Simulation summary

Within HSE06 (partly with r²SCAN force constants) + T-matrix and Boltzmann transport, Ru replacing C in 4H-silicon carbide (P63mc) (4H polytype, C(k) site, charge state 0, orientation-averaged) (remark: the same calculation in r2SCAN missed its lab check; rough, as it's largely extrapolated to long waves; from a small supercell, whose images affect the defect strongly; rough, as it relaxed to another structure than r2SCAN's; that move may be an artifact of one k-point) is found to have a kL (300 K, defect conc. 1e21 cm⁻³) of 48.9 W/(m·K). Within r²SCAN+rVV10, initially clean Si(100)-p(2×2) with buckled dimers after adsorption of 10.2 H atoms per nm² (periodic surface cell, 1.18 nm² in area) (remark: a rebuilt layer, which a real surface needn't reach; from a provisional projection) is found to have an avg. ICOHP (Si–Si back bonds, intact), before modification, surface Si binding 1 added H of -5.59 eV and a ⟨ICOHP⟩ of intact Si–Si backbonds, after modification, surface Si with 1 added H of -5.37 eV. Within rev-vdW-DF2, C2H5* → C2H4* + H* on Co/Si-terminated CoSi2(110) (remark: not checked against measurements) is found to have a reaction energy at infinite separation of the adsorbed species of -0.11 eV. Within r²SCAN, a Ga atom (bonded to 5 O; 3.72 Å from the defect) at an O vacancy holding two H (charge 0; as two H on metals; the missing O was bonded to 3 Ga; nearest metals Ga at 1.6 Å, Ga at 2.0 Å, Ga at 2.1 Å, Ga at 3.5 Å and Ga at 3.5 Å) in amorphous Ga-Zn oxide (Ga:Zn = 5:1) (remark: such values missed their lab check; a learned potential made the glass) is found to have a ⁷¹Ga QCC (C_Q) of 11.9 MHz and an EFG asymmetry parameter η of 0.76. Within r²SCAN+rVV10, aniline adsorbed on Ir(111), with a quarter layer of O in fcc hollows (2×2) (coverage 0.98 per nm², intact) (remark: not checked against measurements; a bond of the surface opens) is found to have a binding energy to the surface (negative if bound) of -2.12 eV. the reaction CH3N(C)CH2CH(CH3)O* → CH3N(C)CH2CH(CH2)O* + H* on Ni(111) was studied in optB88-vdW//rev-vdW-DF2 (remark: not checked against measurements), where its reaction energy at infinite separation of the adsorbed species equals 0.65 eV. Tc replacing Ga in IGZO (InGaZnO4) (P2/m) (Ga and Zn ordered in rows, charge +3, spin 1/2, about Cs symmetry, nucleus: In with 6 O at 2.11 to 2.37 Å, 3.7 Å from the atom with the most spin, mean of 2 alike) was studied in PBEsol on HSE06 geometries (remark: the sign means little, as η is near 1), where its quadrupolar coupling constant CQ of ¹¹⁵In equals 178 MHz. an interstitial O2 molecule in 2:3:1 amorphous In-Ga-Zn oxide (ratio In:Ga:Zn) (next to a void, where at charge 0 it settles as molecular O2 in the triplet state, both O atoms lacking bonds to metal cations) was studied in HSE06 (relaxed in HSE06) (remark: a learned potential made the glass; not checked against measurements, and a related check on crystals missed; one site in one model), where its (2-/0) defect level below the bottom of the conduction band equals 0.66 eV, its (-/0) defect level below the bottom of the conduction band equals 0.63 eV and its (2-/-) defect level below the bottom of the conduction band equals 0.70 eV.